Simulation summary

At the RPBE on rescaled r2SCAN geometries level, an unsupported 0.78-nm-thick nanosheet with (111) faces, made of cubic ruthenium monoaluminide [#221] (ordered array of 6.5 chlorine adatoms per nm² on the upper face of 9 atomic layers ending in aluminum on both sides) shows an electronic density of states D(E<sub>F</sub>) per atom of the conducting material of 0.576 states/(eV atom).
According to r²SCAN, an unsupported 2.23-nm-thick nanosheet with (110) faces, made of cubic nickel monoaluminide [#221] (11-atomic-layer-thick film) has a density of states at the Fermi level of 0.429 states/(eV atom).
At the PBEsol + non-self-consistent spin-orbit coupling on rescaled r2SCAN geometries level, an isolated [111] nanowire with a diameter of 1.18 nm, made of cubic molybdenum [#229] (19-atom repeat unit) shows a density of states at the Fermi level of 0.956 states/(eV atom).
According to r2SCAN on PBEsol geometries, randomly placed Al atoms on Re sites in Al6Re [Cmcm] (6.1 per 100 lattice sites, or 43% of the Re sites) (remark: the perfect host distorts too) has a density of states at the Fermi level of 0.34 states/(eV atom).
According to LDA on PBEsol geometries, Mo randomly substituted for Si in cubic trimolybdenum silicide [#223] (concentration 25% on the silicon sublattice, 6.2 per 100 sites overall) has a density of states at the Fermi level of 0.60 states/(eV atom).
At the PBEsol level, randomly placed interstitial O atoms in ZrSi2 [Cmcm] (11.8 per 100 lattice sites) shows a density of states at the Fermi level of 0.27 states/(eV atom).
At the LDA on PBEsol geometries level, antisite disorder in Rh2Si [Pnma] (long-range order parameter 0.74, where 1 is ordered and 0 random) (remark: the perfect host distorts too) shows a density of states at the Fermi level of 0.76 states/(eV atom) and a total energy per atom referenced to the perfect lattice of 0.191 eV/atom.
According to RPBE on rescaled r2SCAN geometries, an unsupported 1.69-nm-thick nanosheet with (111) faces, made of cubic Al1 Pt1 [#198] (thickness: 24 atomic layers, surfaces: nonequivalent, top termination: Pt, cut 0.87 Å above the next Al layer) has a density of states at the Fermi level of 0.308 states/(eV atom).
According to LDA on PBEsol geometries, randomly placed Ti atoms on Si sites in TiSi [Pnma] (12.0 per 100 lattice sites, or 24% of the Si sites) (remark: run without spin, though such a defect may be magnetic; the lattice partly rebuilt itself on relaxing; a cell changed shape, which a film might not allow) has a density of states at the Fermi level of 0.82 states/(eV atom).
At the PBEsol on rescaled r2SCAN geometries level, an unsupported 1.12-nm-thick nanosheet with (10-10) faces, made of hexagonal dipalladium silicide [#189] (slab of 14 atomic layers cleaved to leave Pd 0.34 Å above the underlying Si plane on each face) shows a density of states at the Fermi level of 0.239 states/(eV atom).
According to r2SCAN on PBEsol geometries, Al randomly substituted for Cu in tetragonal copper dialuminide [#140] (concentration 19% on the copper sublattice, 6.2 per 100 sites overall) has a density of states at the Fermi level of 0.27 states/(eV atom).
According to r²SCAN, an isolated [100] nanowire with a diameter of 0.62 nm, made of orthorhombic iridium monosilicide [#62] (Ir<sub>6</sub>Si<sub>6</sub> per period, 12 atoms in total) (remark: magnetic here, unlike the bulk, perhaps spuriously; functionals differ widely on its moments) has a density of states at the Fermi level of 0.325 states/(eV atom).